Crystal, Symmetry, Case, Theory, Remark, Result
the reaction Ir(acac)(CO)2* → Ir(CH3C(O)CC(CH3)O)(CO)2* + H* on Ir(211) precovered with 5.5 H per nm², -, "1.82 nm² cell, acac: acetylacetonate", harmonic transition-state theory on RPBE//rev-vdW-DF2, "the barrier may be far too high, as the path may not begin at the reactant's lowest pose; may be too fast, as any rise to the separated fragments isn't counted", "log10 of the reaction probability per collision from the gas (300 °C, if the layer doesn't block it) -5.6"
aluminum nitride, -, "Be_Al-Zn_Al, charge +1, spin 3/2, about Cs symmetry, nucleus: Al with 4 N at 1.87 to 1.90 Å, 1.89 Å from the atom with the most spin, mean of 2 alike", hybrid DFT (HSE06), "a lower, rearranged state exists; a state with opposed spins is lower; the ground state is unsure", quadrupole coupling eQVzz/h of ²⁷Al 4.82 MHz; field-gradient asymmetry η 0.29; net spin on the atom (in its Voronoi cell) -0.002 electrons; net s spin on the atom (in its PAW sphere) -0.003 electrons; net p spin on the atom (in its PAW sphere) -0.005 electrons; net d spin on the atom (in its PAW sphere) 0.004 electrons
pristine β-Mo2N(001), -, "etch step *NH2 + *NH → *N + NH3(g) (NH3 forming from NH2 and a neighbouring NH; once the site has reacted with 3 HBr), periodic surface cell, 1.44 nm² in area", r2SCAN+rVV10, "other bonds change too; r2SCAN+rVV10's magnetism here may be an artefact; the initial surface may have a lower form; the surface is metastable, as it has a lower form", zero-point correction to the activation barrier -0.16 eV
amorphous In2O3, -, "O atom (bonded to 4 In; 3.57 Å from the defect) at an O vacancy holding one H (charge +1; as H on metal; the missing O was bonded to 4 In; nearest metals In at 2.0 Å, In at 2.3 Å, In at 2.4 Å, In at 2.8 Å and In at 4.0 Å)", LAK on r2SCAN geometries, such values missed their lab check; a learned potential made the glass, quadrupole coupling C_Q of ¹⁷O -2.49 MHz
CH2CH* dissociation to C2H2* and H* on the Al/Rh-terminated RhAl(110) surface at a preadsorbed Al coverage of 15.8 nm⁻², -, slab area 1.01 × 10⁻¹⁴ cm² per cell, optB88-vdW//rev-vdW-DF2, not checked against measurements; the surface itself rearranges, reaction energy (each species adsorbed separately) 0.17 eV
bare La2O3(0001) in its hexagonal polymorph, -, "ordered monolayer of the sulfonic acid C8H18O3S (R-SO3H → RSO3* + H*, R = octyl, H* on a surface anion), Γ = 4.99 molecules nm⁻², 2/cell", rev-vdW-DF2, not checked against measurements; includes a rearrangement of the surface, "reaction energy per molecule (from the uncoated surface and the gas, negative if favourable) -2.43 eV; reaction energy per area (from the uncoated surface and the gas, negative if favourable) -12.1 eV/nm²"
a single W adatom on Cu(111) under 3% of biaxial compression, -, -, r2SCAN+rVV10, -, distance to the nearest Cu atom (at the easiest hop's saddle) 2.48 Å; height above the clean surface's outermost atom (at the easiest hop's saddle) 1.99 Å; Bader charge (at the easiest hop's saddle) 0.30 e; magnitude of its Hirshfeld spin moment (at the easiest hop's saddle) 3.82 μB
zircon-type hafnium silicate, -, "Y_Hf-H_i, most stable configuration of each charge state", HSEsol, the supercell may bias an open shell's anisotropy; not checked against measurements, "lowest principal value of the elastic dipole (positive if it expands the crystal) (charge +1, Fermi level at the valence band top) 11.4 eV; middle principal value of the elastic dipole (positive if it expands the crystal) (charge +1, Fermi level at the valence band top) 16.2 eV; highest principal value of the elastic dipole (positive if it expands the crystal) (charge +1, Fermi level at the valence band top) 17.7 eV"
NbAl3, I4/mmm, "He migration by the interstitial mechanism, in the slowest direction, along [001]", PBEsol + harmonic transition-state theory on rescaled r2SCAN geometries and vibrations, "not checked against measurements; one hop wasn't confirmed by a DFT saddle, so a barrier may be higher; most of the impurity would be trapped at vacancies, so a measured diffusivity would be lower", log10 of the diffusivity in m²/s (100 °C) -21.7; log10 of the diffusivity in m²/s (400 °C) -14.4; log10 of the diffusivity in m²/s (800 °C) -11.0; activation energy of diffusion (Arrhenius slope at 400 °C) 1.20 eV; log10 of the diffusion prefactor D0 in m²/s (400 °C) -5.4
polar orthorhombic (Pca21) ZrO2 with La on 12.5% of the cation sites and Mo on 6.25% of the cation sites, -, "stress-free, one quasi-random Zr26La4Mo2O64 cell", DFT-LDA, "not checked against measurements; uncertain, as one strain is very soft", Hill bulk modulus 191 GPa; Hill shear modulus 78 GPa
"InGaZnO4 (amorphous, surface OH: 6.9 nm⁻²)", -, "band of the antisymmetric Mo-O stretch of O bonded to Mo (one mode per cell) at the reacting site after the step O-H* + MoO2Cl2 → O-MoO2Cl* + HCl, computational cell 1.2 nm² in area", DFT (PBEsol), "not checked against measurements; one small patch, and a learned potential made the glass; the product may have lower forms", "infrared intensity (per cell, field normal to the surface) 18 km/mol"
TiAlN2, "I41/amd, No. 141", Cl bound to the Ti vacancy, RPBE on rescaled r2SCAN geometries, "not checked against measurements; the small cell strains the interstitial, raising its energy; the lone vacancy reconstructs, with one Al atom moved from its own site to a site of Ti", log10 of the vacancies per host atom needed to trap half of the Cl (100 °C) -18.8; log10 of the vacancies per host atom needed to trap half of the Cl (400 °C) -10.2; log10 of the vacancies per host atom needed to trap half of the Cl (800 °C) -6.2
CH2CH2OH adsorbed on Ru(0001) precovered with 1.3 cod per nm², -, "1.59 nm² cell, cod: 1,5-cyclooctadiene", r2SCAN+rVV10//rev-vdW-DF2, the same calculation in rev-vdW-DF2 missed its lab check on clean surfaces; the clean surface's cell may differ in width, change in adsorption energy from the clean surface (positive if weaker) 0.27 eV
the gas-phase dissociative ionization e⁻ + SeH(NEt2) → SeH⁺ + NEt2 + 2 e⁻, -, -, r2SCAN-D4//ωB97X-D3(BJ), not checked against measurements, thermochemical threshold energy at 0 K 11.61 eV
o-hafnium oxide, "Pca21, No. 29", "Si_Hf-O_i, q = -2, 3-coordinate O site, point group C1", DFT (r2SCAN), -, mean distance from Si to 4 O neighbours (for the defect's Si) 1.682 Å; bond length O-Si (the shortest at the defect) 1.661 Å; net spin moment 0 μB
gaseous phosphoryl chloride (POCl3), -, "P atom (bonded to O and 3 Cl), free molecule", CCSD(T) with a fixed core hole on r2SCAN+rVV10 geometries, -, core-level P 2p3/2 binding-energy shift (relative to P bonded to 3 H in gaseous PH3) 3.99 eV